First-principles data

* Mo3Al [Pm-3n], interstitial Al: PBEsol + dilute-defect thermodynamics (remark: not checked against measurements; a host atom left its site as it relaxed; may not be converged with the cell's size) effective E_f of the defect in stoichiometric material at low T 7.25 eV
* gas-phase reaction AgCl(thf) → AgCl + THF, thf: tetrahydrofuran: a collision-limit estimate on PBE0-D3(BJ) (remark: not checked against measurements) maximum possible log10 k∞ at 200 °C, k∞ in s⁻¹ 7.2, maximum possible log10 k∞ at 300 °C, k∞ in s⁻¹ 9.0, maximum possible log10 k∞ at 400 °C, k∞ in s⁻¹ 10.2
* amorphous In-Ga-Zn oxide (In:Ga:Zn = 2:1:1), In atom (bonded to 5 O; to 6 O without the defect; 2.58 Å from the defect) at an O vacancy (charge 0; the missing O was bonded to 2 In and 1 Ga; nearest metals Ga at 1.6 Å, In at 1.9 Å, In at 2.6 Å, Zn at 2.7 Å and Zn at 2.9 Å): r2SCAN (remark: not checked against measurements; a learned potential made the glass; with the core hole its sign may differ) In 1s XPS binding energy shift (initial-state approximation) referenced to the mean of all In sites in the defect-free film 0.46 eV, In 1s BE shift (initial state only, same atom, defective minus pristine) 0.34 eV
* β-Si3N4 [P63/m], As on Si's site, charge 0, spin 1/2, about Cs symmetry, nucleus: N with 2 Si at 1.73 Å and 1 As at 1.84 Å, 1.84 Å from the atom with the most spin: DD-PBE0 on HSE06 geometries (remark: this charge is never the stable one) ¹⁴N Fermi contact hyperfine constant 32.3 MHz, ¹⁴N anisotropic hyperfine constant b (A∥ = a + 2b) 3.51 MHz, ¹⁴N nuclear quadrupole coupling constant -3.06 MHz, net spin within the atom's Voronoi cell 0.068 electrons
* solid Sc(C5Me5)2(CH2SiMe3) (CH2SiMe3 has SMILES C[Si](C)(C)[CH2-]), molecular crystal, space group P21/c, Z = 4 in the primitive cell: PBE0-D4//rev-vdW-DF2 (remark: the same calculation in rev-vdW-DF2 missed its lab check on differences between like compounds) electronic energy change on sublimation (no vibrational terms) 114.5 kJ/mol, sublimation enthalpy at 298 K from the static energy with a −2RT correction 109.6 kJ/mol, D4 London dispersion contribution to the sublimation energy (no vibrations) 134.5 kJ/mol
* silicon, interstitial aluminum, charge +2, spin 1/2, about Td symmetry, nucleus: Si with 4 Si at 2.35 to 2.36 Å, 4.54 Å from the atom with the most spin, mean of 12 alike: r2SCAN on HSE06 geometries net spin within the atom's Voronoi cell 0.009 electrons
* ferroelectric lithium niobate, boron-for-lithium substitution, each chemical potential set to the energy per atom of the pure element: r2SCAN with HSE06 band edges (remark: not checked against measurements) defect formation enthalpy with the Fermi energy at midgap -0.50 eV, thermodynamically stable charge state at E_F = E_VBM + E_g/2 2 e
* a-Ta₂O₅ with a surface OH coverage of 4.7 per nm², reaction Ru(tmm)(CO)3 → Ru(tmm)(CO)2* + CO (Ru(tmm)(CO)3 = tricarbonyl(trimethylenemethane)ruthenium) at a full inhibitor layer of acetylacetone (enol) (bound by Hacac + OH* → C5H7O2* + H2O; 3.1 per nm²), less one molecule per cell,, 1.27 nm² periodic slab model: r2SCAN+rVV10 (remark: not checked against measurements; an unconfirmed saddle; one patch of a glass that a learned potential made; the slab has a lower form) ΔE_TS (vs. separated reactants) 0.79 eV, ΔE‡ (from the adsorbed state) 1.66 eV, transition-state destabilization by the inhibitor (positive if raised), inhibited minus uninhibited surface at their respective best sites 0.10 eV
* gaseous HF, 10 Pa in N₂ diluent (100 Pa): unimolecular rate theory on ωB97M(2)//PBE0-D3(BJ) (remark: the same calculation in ωB97M-V missed its lab check on main-group rates) log10 of the upper limit to the total single-step unimolecular decomposition rate in s⁻¹ at 100 °C -70.9, log10 of the upper limit to the total single-step unimolecular decomposition rate in s⁻¹ at 200 °C -54.4, log10 of the upper limit to the total single-step unimolecular decomposition rate in s⁻¹ at 300 °C -43.7, log10 of the upper limit to the total single-step unimolecular decomposition rate in s⁻¹ at 400 °C -36.2
* clean Ru(0001) surface, reaction Ru(C6H6)(chd) → C12H13Ru* + H* (by C-H scission; Ru(C6H6)(chd) = (benzene)(1,3-cyclohexadiene)ruthenium) at a full inhibitor layer of bis(dimethylamino)dimethylsilane (bound by SiMe2(NMe2)2 → SiC6H17N2* + ½ H2; 1.9 per nm²), supercell area 1.57 nm², p_gas = 10 Pa: transition-state theory on r2SCAN+rVV10 (remark: not checked against measurements; an unconfirmed saddle; assumes that the H is carried off; the inhibitors move aside, over an unknown barrier; with estimated vibrations) log10 of the net rate per site in s⁻¹ at 150 °C, ignoring competing reactions -0.9, log10 of the net rate per site in s⁻¹ at 250 °C, ignoring competing reactions -1.0, log10 of the net rate per site in s⁻¹ at 350 °C, ignoring competing reactions -1.0
* amorphous TiO2 with 4.1 OH per nm², reaction O-H* + Ru(EtCp)(NC4H4) → O-Ru(NC4H4)* + EtCpH (Ru(EtCp)(NC4H4) = (ethylcyclopentadienyl)(pyrrolyl)ruthenium), 1.46 nm² cell, gas at 10 Pa: transition-state theory on optB88-vdW//r2SCAN+rVV10 (remark: r2SCAN+rVV10 missed its lab check on sticking probabilities; one patch of a glass that a learned potential made; the saddle may be that of another motion; with estimated vibrations) log10 of the first-order rate constant for reaction of the adsorbed species, in s⁻¹, at 250 °C -4.9
* amorphous SiO2 with 4.1 OH per nm², O atom (in C4H11OSi; bonded to C and Si; accepting an H bond from O) of the adsorbed product of the step O-H* + SiMe3(OEt) → O-SiMe2(OEt)* + CH4, coverage 0.69 per nm²: PBEsol ΔSCF on r2SCAN+rVV10 geometries (remark: its lab check passed, but had no case like this; one small patch, and a learned potential made the glass; the surface is metastable, as it has a lower form; the product may have lower forms) O 1s XPS peak position on a binding-energy scale zeroed at the adsorbate-free surface's vacuum level and calibrated with one measured line 538.02 eV, ΔBE(O 1s) vs. the substrate peak -0.14 eV
* the reaction Rh(chd)* → Rh* + chd* on Rh(111), chd: 1,3-cyclohexadiene: optB88-vdW//rev-vdW-DF2 (remark: this method puts whole depositions too far uphill) reaction energy with each species adsorbed separately 0.18 eV
* CCN adsorbed on the Ni/Si termination of NiSi(111): optB88-vdW//rev-vdW-DF2 (remark: the same calculation in rev-vdW-DF2 missed its lab check) formation energy (gas-phase references: CH₄, NH₃, H₂) 3.37 eV
* hydroxylated (001) surface of monoclinic HfO₂, bearing 7.6 bridging OH groups per square nanometre, reaction O-Hf(C5H5)(NMe2)2* + H2O → O-Hf(C5H5)(NMe2)(OH)* + HNMe2 (co-reactant's ligand exchange; following O-H* + HfCp(NMe2)3 → O-Hf(C5H5)(NMe2)2* + HNMe2; the grafted Hf is bonded to two O and one OH of the surface), 1.06 nm² simulation cell: RPBE//r2SCAN+rVV10 (remark: r2SCAN+rVV10 missed its lab check on barriers; a higher saddle may lie on the way; the barrier may be largely the molecule's release from another site) transition-state energy relative to the adsorbed state 0.93 eV, relative energy of the transition state (zero = separated reactants) 0.73 eV, barrier for the back reaction of the adsorbed products 1.30 eV, overall energy barrier including desorption (largest rise from any state to a later one) 0.93 eV
* bare (110) face of RuAl, surface Ru atom (bonded to 6 Al and 4 Ru, and to 2 Cl of the adsorbate; 0.2 Å above the adsorbate-free surface's top heavy atom) beside reacted GeCl4 (split into ClGe (on Ru) and 3 × Cl (on Al and Ru)), surface coverage 1.00 nm⁻²: r2SCAN ΔSCF on r2SCAN+rVV10 geometries (remark: its lab check passed, but had no case like this; other products may be lower) ΔBE(Ru 3d5/2) vs. the substrate peak 0.25 eV, initial-state contribution to the Ru 3d5/2 core-level shift relative to the substrate peak 0.45 eV, Ru 3d5/2 XPS shift due to final-state effects, measured from the substrate's own peak -0.20 eV
* gas-phase reaction HfEt(OMe)3 → HfEt(OMe)2 + OMe: a collision-limit estimate on ωB97M-V//PBE0-D3(BJ) (remark: not checked against measurements) maximum possible log10 k∞ at 200 °C, k∞ in s⁻¹ -36.8, maximum possible log10 k∞ at 300 °C, k∞ in s⁻¹ -26.9, maximum possible log10 k∞ at 400 °C, k∞ in s⁻¹ -19.9
* interstitial hydrogen in amorphous indium gallium oxide (In:Ga = 2:1), q = -1, hydroxyl site: O coordinated by Ga (2.05 Å), Ga (2.25 Å), In (2.27 Å), next O 2.17 Å away from H: r2SCAN (remark: a learned potential made the glass; this method's wavenumbers just missed their lab check) O-H stretching frequency in the harmonic approximation 3618 cm⁻¹, length of the O–H bond 0.973 Å, Q_B(H) 0.60 e
* bare Mo(110), reaction Si(nBu)(OH)3 → Si(nBu)(OH)2* + OH* (Si(nBu)(OH)3 = butyltrihydroxysilane), 1.12 nm² cell: r2SCAN+rVV10 Si–O separation at the saddle point for the bond that breaks 2.07 Å, lower bound on the imaginary frequency along the reaction coordinate at the transition state 178 cm⁻¹
* an isolated pair of neutral Pd and I atoms, lowest electronic state found, relative to the separate atoms: scalar-relativistic MP2 (remark: not checked against measurements) pair potential V(r) at r = 1 Å 275.6 eV, pair potential V(r) at r = 1.1 Å 174.8 eV, pair potential V(r) at r = 1.2 Å 110.6 eV, pair potential V(r) at r = 1.3 Å 70.20 eV, pair potential V(r) at r = 1.4 Å 43.88 eV, pair potential V(r) at r = 1.5 Å 27.05 eV
* the reaction Ta(NH2)Cl2* + H* → Ta(NH2)Cl* + HCl* on N-terminated ε-TaN(10-11): harmonic transition-state theory on r2SCAN+rVV10//rev-vdW-DF2 (remark: the same calculation in rev-vdW-DF2 missed its lab check on barriers; a much lower path may exist; the saddle is mainly another motion than the bond's breaking; a reactant or product has no intact minimum) base-10 logarithm of the per-site forward rate constant in s⁻¹ at 200 °C and unit coverages -21.4, base-10 logarithm of the per-site forward rate constant in s⁻¹ at 300 °C and unit coverages -15.1, base-10 logarithm of the per-site forward rate constant in s⁻¹ at 400 °C and unit coverages -10.7
* single Ta-for-Si substitution in the terminating Co/Si plane of CoSi(100): BEEF-vdW on rescaled rev-vdW-DF2 geometries (remark: the same calculation in rev-vdW-DF2 missed its lab check on pure metals; the clean slab may be magnetic) substitution energy E_sub (Ta on the Si site, elemental solid reference states) 1.19 eV
* amorphous In-Zn mixed oxide with a molar In-to-Zn ratio of 1:1, O atom (bonded to 1 In and 3 Zn; 3.41 Å from the defect) at interstitial H (charge -1; as H on metal; nearest metals Zn at 1.8 Å, In at 1.9 Å, Zn at 2.0 Å, Zn at 3.0 Å and In at 3.1 Å): LAK on r2SCAN geometries (remark: such values missed their lab check; a learned potential made the glass; it may ionize in a larger cell; usually not the lowest form at this charge) ¹⁷O C_Q -1.81 MHz
* amorphous InGaZnO4 of low density (5.24 g/cm³), 24 In atoms, defect-free, quenched sample 4: r2SCAN (remark: such values missed their lab check, which had only other elements; a learned potential made the glass) average absolute nuclear quadrupole coupling constant C_Q of ¹¹⁵In across all sites 221 MHz, site-averaged magnitude of the ¹¹⁵In NMR quadrupolar coupling C_Q (18 sites with 5 O in the first coordination shell) 211 MHz, site-averaged magnitude of the ¹¹⁵In NMR quadrupolar coupling C_Q (4 sites with 6 O in the first coordination shell) 221 MHz
* free-standing (110) film of 11 cation layers cut from zinc blende (F-43m) ZnO, Miller indices referred to a 4.5 × 4.5 × 4.5 Å cell, clean surface: r2SCAN+rVV10 (remark: this method missed its lab check) (d_1,2 − d_bulk)/d_bulk for cation planes numbered from the surface (mean over both sides of the slab) -17.6 %, (d_2,3 − d_bulk)/d_bulk for cation planes numbered from the surface (mean over both sides of the slab) 4.4 %, (d_3,4 − d_bulk)/d_bulk for cation planes numbered from the surface (mean over both sides of the slab) -2.0 %, (d_4,5 − d_bulk)/d_bulk for cation planes numbered from the surface (mean over both sides of the slab) 0.7 %, (d_5,6 − d_bulk)/d_bulk for cation planes numbered from the surface (mean over both sides of the slab) -0.3 %
* clean Cu(111) surface, reaction Ta(NMe2)5 → Ta(NMe2)4* + NMe2* (Ta(NMe2)5 = pentakis(dimethylamido)tantalum) at a full inhibitor layer of butanethiol (bound by BuSH → C4H9S* + ½ H2; 6.1 per nm²), less one molecule per cell,, supercell area 1.48 nm², p_gas = 10 Pa: transition-state theory on rev-vdW-DF2//r2SCAN+rVV10 (remark: not checked against measurements; a product has no bond to the surface, and might desorb; a surface atom is drawn up, over an unknown barrier; an unconfirmed saddle; the product can fall back, so it assumes a further step that takes 1 s; with estimated vibrations) log10 of the net rate per site in s⁻¹ at 150 °C, ignoring competing reactions -36.8, log10 of the net rate per site in s⁻¹ at 250 °C, ignoring competing reactions -32.7, log10 of the net rate per site in s⁻¹ at 350 °C, ignoring competing reactions -29.8
* loss of one H atom from adsorbed H₂O to the W(110) surface, leaving OH* and H*: harmonic transition-state theory on rev-vdW-DF2 (remark: this method missed its lab check on barriers) log10 of the rate constant of the forward reaction in s⁻¹ at 200 °C 9.2, log10 of the rate constant of the forward reaction in s⁻¹ at 300 °C 9.7, log10 of the rate constant of the forward reaction in s⁻¹ at 400 °C 10.1, log10 of the reverse rate constant in s⁻¹ at 300 °C, per site at unit coverages -1.6, log10 of the probability of reaction per surface impingement from the gas at 300 °C -0.1
* aqueous-phase scission of the Si-C linkage by HF₂⁻ in the SiF₃-CH₃ cluster representing an organosilicate low-κ dielectric, 4 additional explicit water molecules, 1 M etchant, associative mechanism: r2SCAN-D4/SMD//B3LYP-D4 (remark: this method missed its lab check) Gibbs energy ΔG of the post-reactive complex relative to the reactants at infinite separation (25 °C) -129.9 kJ/mol
* O vacancy near the o-Hf₀.₅Zr₀.₅O₂(100)/a-SiO₂ interface, 1.8 Å into the amorphous SiO2 from interface 1, total charge 0, reaction: Si-Si + H2 → Si-H + H-Si: r2SCAN (remark: one path at one site in one model; the products have a lower arrangement; not checked against measurements) E_a,rev 2.01 eV, ΔE = E_final − E_initial 0.33 eV
* Rh(cyclo[CCHCHCHCH])(CO)2 adsorbed on Al/Rh-terminated RhAl(110): rev-vdW-DF2 d_min(Rh–Al), adsorbate Rh to surface Al 2.40 Å, shortest bond between an Rh atom of the adsorbate and an Rh atom of the surface 2.78 Å, d_min(C–Al), adsorbate C to surface Al 2.32 Å, d_min(C–Rh), adsorbate C to surface Rh 2.04 Å, r_max(Rh–C), adsorbate-internal bonds 2.06 Å, longest intra-adsorbate C-C bond length 1.45 Å
* c-boron nitride, magnesium-for-boron substitution: r2SCAN nearest-neighbor Mg-N distance (charge state 0) 1.82 Å, off-center displacement of Mg (charge state 0) 0.03 Å, nearest-neighbor Mg-N distance (charge state -1) 1.80 Å, off-center displacement of Mg (charge state -1) 0.00 Å
* bare Co(0001), reacted thiophene (rearranged), coverage 1.19 per nm²: r2SCAN on r2SCAN+rVV10 geometries (remark: other products may be lower) work function after adsorption 4.12 eV